Calculated properties

formula & case & theory & remark & lowest-formation-energy charge state across the whole amorphous Si3N4 band gap [e] \\
\hline
sodium interstitial close to the SiO2/Si3N4 interface & 1.6 Å into the amorphous SiO2 from interface 2, bonded to 3 O at charge +1 & TASK & one site in one model; shallow levels aren't counted & 1 \\